First-principles data

Within r2SCAN, InNbO4 [Pnc2] (+2.4% biaxial strain in the (001) plane, other dimensions held) is found to have a mean distance to the nearest neighbour of 1.960 Å, a shortest distance from O to its first shell of neighbours of 1.884 Å and a longest distance from O to its first shell of neighbours of 2.214 Å. YCuSn [P63mc, no. 186] (same cell size and shape as YAuSn) was studied in r2SCAN, where its mean distance to the nearest neighbour equals 2.857 Å and its mean distance from the Cu site to its 7 nearest neighbours equals 2.901 Å. Mg2GeZn2O5 [R3m, no. 160] (same cell size and shape as Mg2CdZn2O5) was studied in r2SCAN, where its mean distance to the nearest neighbour equals 1.990 Å and its mean distance from the Ge site to its 4 nearest neighbours equals 2.201 Å. Within PBEsol, V3Zn [Pm-3n, no. 223] (same cell size and shape as V3Au) is found to have a mean distance to the nearest neighbour of 2.475 Å and a mean distance from the Zn site to its 12 nearest neighbours of 2.688 Å.